Hf₂NiPtSi₂ (R3m, rhombohedral), (112̄0)-oriented surface, 10.4 Å film | DFT (r2SCAN) | surface energy 2.3 J/m²
B2PSb (R3m), (11-20) surface, 5.2 Å film | sX-LDA (remark: doubtful: it includes the strain energy of another functional's geometry) | surface energy 1.5 J/m²
BaCoNiP₂ (I4̄m2, tetragonal), (1 0 0)-oriented surface, 3.8 Å film | hybrid DFT (HSE06) (remark: doubtful: it includes the strain energy of another functional's geometry) | surface energy 0.8 J/m²
AuBaSn₃ (I4mm, tetragonal), (1 0 0)-oriented surface, 7.5 Å film | DFT (LDA) (remark: doubtful: it includes the strain energy of another functional's geometry) | surface energy 0.7 J/m²
Y2Te3 (Fddd), (100) surface, 8.6 Å film | HISS (remark: doubtful: it includes the strain energy of another functional's geometry) | surface energy 0.7 J/m²
LaPdSi (P63/mmc), (11-20) surface, 4.2 Å film | r2SCAN+rVV10+SOC | surface energy 1.5 J/m²
Ca₂InPt₂ (C2/c, monoclinic), (1 0 0)-oriented surface, 9.7 Å film | DFT (r2SCAN) | surface energy 1.1 J/m²
Ba₂CdSb₂ (Cmc2₁, orthorhombic), (1 0 0)-oriented surface, 7.3 Å film | DFT (PBEsol) | surface energy 0.7 J/m²
Cl₆CsHgTl (P312, trigonal), (112̄0)-oriented surface, 13.7 Å film | DFT (PBEsol) | surface energy 0.1 J/m²
Bi₂Co₂ScTa (Pmn2₁, orthorhombic), (1 0 0)-oriented surface, 8.6 Å film | hybrid DFT (HSE06) (remark: doubtful: it includes the strain energy of another functional's geometry) | surface energy 1.6 J/m²
LiP (P21/c), (010) surface, 9.8 Å film | r2SCAN+rVV10 | surface energy 0.9 J/m²
RhSiTi (Pnma, orthorhombic), (1 0 0)-oriented surface, 9.3 Å film | hybrid DFT (HSE06) (remark: doubtful: it includes the strain energy of another functional's geometry) | surface energy 2.6 J/m²
beta-N₃Na, (101̄0)-oriented surface, 10.5 Å film | MACE-MPA-0 (machine-learned potential) | surface energy 0.5 J/m²
AsOYZn (R3̄m, rhombohedral), (112̄0)-oriented surface, 7.8 Å film | DFT (LDA) (remark: doubtful: it includes the strain energy of another functional's geometry) | surface energy 1.1 J/m²
Ru3RhPt2 (P3m1), (11-20) surface, 4.1 Å film | PET-MAD-S 1.6 (machine-learned potential) | surface energy 2.7 J/m²
In₂MgSr₃ (P4/mmm, tetragonal), (1 1 0)-oriented surface, 5.7 Å film | r2SCAN+SOC (remark: doubtful: it includes the strain energy of another functional's geometry) | surface energy 0.6 J/m²
Ag₂Pt₃ (P3̄m1, trigonal), (101̄0)-oriented surface, 9.5 Å film | PET-MAD-S 1.6 (machine-learned potential) | surface energy 1.7 J/m²
Ba₂Ni₂Rh (R3̄m, rhombohedral), (112̄0)-oriented surface, 8.5 Å film | HISS (remark: doubtful: it includes the strain energy of another functional's geometry) | surface energy 0.8 J/m²
AuCu₄Y₅ (P4/mmm, tetragonal), (1 1 0)-oriented surface, 9.8 Å film | DFT (PBEsol) | surface energy 1.2 J/m²
SSb₂W (C2/m, monoclinic), (1 1 0)-oriented surface, 9.4 Å film | PET-OMat-S (machine-learned potential) | surface energy 0.8 J/m²
AuBa₄Sr (P2₁/m, monoclinic), (0 1 0)-oriented surface, 8.4 Å film | hybrid DFT (HSE06) (remark: doubtful: it includes the strain energy of another functional's geometry) | surface energy 0.3 J/m²
CoLaN₃ (C2/m, monoclinic), (0 1 0)-oriented surface, 8.0 Å film | DFT (r2SCAN) | surface energy 0.8 J/m²
Al₂CoO₈Te (Cmmm, orthorhombic), (1 0 0)-oriented surface, 9.2 Å film | hybrid DFT (HSE06) (remark: doubtful: it includes the strain energy of another functional's geometry) | surface energy 1.7 J/m²
CuFeZr₃ (C2/m, monoclinic), (1 0 0)-oriented surface, 3.9 Å film | EAM (force field) | surface energy 2.3 J/m²